{"formula": "rhombohedral CuGeAsS", "sg": "R3m, No. 160", "xc": "PBEsol+SOC", "DOS within ~0.4 eV of EF [states/eV per atom]": 0.119}
{"formula": "(110) rutile vanadium dioxide surface", "case": "9.6 Å thick film", "xc": "r2SCAN meta-GGA", "work function φ [eV]": 5.7, "experiment": "VO2 (P21/c): work function = 4.81 eV"}
{"formula": "orthorhombic Hf2Cu2GeSiBiSb", "sg": "I2_12_12_1, No. 24", "xc": "HSE06 hybrid DFT", "remark": "doubtful: it includes the strain energy of another functional's geometry", "energy of mixing ΔE_mix (reference states: Hf2Cu2GeSiSb2 and Hf2Cu2GeSiBi2, both in space group P-4m2) [meV atom⁻¹]": 4.100}
{"formula": "orthorhombic La3Pd", "sg": "Cmcm, No. 63", "xc": "r2SCAN meta-GGA", "DOS within ~0.4 eV of EF [states/eV per atom]": 1.278}
{"formula": "cubic Ni3Ga7", "sg": "Im-3m, No. 229", "xc": "r2SCAN meta-GGA", "DOS within ~0.4 eV of EF [states/eV per atom]": 0.247}
{"formula": "(100) monoclinic BaAg2SnS2Se2 surface", "sg": "C2, No. 5", "case": "12.3 Å thick film", "xc": "r2SCAN+SOC", "conduction band minimum below the vacuum level [eV]": 3.9}
{"formula": "tetragonal LaZn3Si", "sg": "I4mm, No. 107", "xc": "GGA-PBEsol", "lowest zone-center optical phonon frequency (negative if imaginary) [cm-1]": 92.28}
{"formula": "orthorhombic La2Ir4GaSi3", "sg": "C222, No. 21", "case": "Gd(La) defect, 1 of 6 replaced", "xc": "r2SCAN meta-GGA", "substitutional energy [eV]": 0.0}
{"formula": "(100) tetragonal La4Cu2O surface", "sg": "I4/mmm, No. 139", "case": "7.4 Å thick film", "xc": "BLYP", "remark": "doubtful: it includes the strain energy of another functional's geometry", "surface formation energy [J m-2]": 0.8}
{"formula": "MgCd3Sn2O8", "sg": "Pm", "case": "neutral Cd-on-Mg antisite, 56-atom cell, from the pure elements", "xc": "HSE06 hybrid DFT", "ΔEf [eV]": 3.1}
{"formula": "cubic MgRh2Al", "sg": "Fm-3m, No. 225", "case": "O(i)⁰ defect, supercell of 32 atoms", "xc": "GGA-PBEsol", "DOS within ~0.4 eV of EF [states/eV per atom]": 0.294}
{"formula": "VW3", "sg": "Fm-3m", "xc": "r2SCAN meta-GGA", "computed Eg [eV]": 0.0}